DFT results

formula & symmetry & functional & result & lab value \\
\hline
full-Heusler TiFe$_{2}$Ge & Fm-3m & HSE06 & calculated minimum direct energy gap 1.791 eV & - \\
Hf6NiGa2 & P-62m & HSE12s & near-Fermi-level density of states (DOS, window half-width ≈ 0.2 eV) 0.689 states/eV per atom & - \\
Hf$_{3}$TiSn$_{2}$ & Fmm2 & r2SCAN & volume per atom 21 Å^3/atom & - \\
CuRh$_{2}$Pt & I-4m2 & r2SCAN & resistivity ρ at 300 K 8 μΩ cm & - \\
Pb$_{2}$Zn$_{2}$BiSbF$_{2}$ & P4mm & BLYP & near-Fermi-level density of states (DOS, window half-width ≈ 0.2 eV) 0.182 states/eV per atom & - \\
Ti$_{3}$VSi$_{4}$ & Pmmm & PET-OMat-S (machine-learned potential) & formation enthalpy -0.5 eV per atom & - \\
SrCO$_{3}$ & R3m & MS0 & formation enthalpy -2.4 eV per atom & SrCO3 (strontianite, Pnma): formation enthalpy -1218 kJ/mol, or -2.525 eV/atom (298 K) \\
Sn$_{6}$Se$_{2}$Te$_{3}$S & C2 & r2SCAN & volume per atom 30 Å^3/atom & - \\